Calculated properties

Q: What does HSE12s give for monoclinic S2Se2V5 (space group C2/m) (+2.4% (001) biaxial strain)?
A: The calculated band gap is 0.00 eV.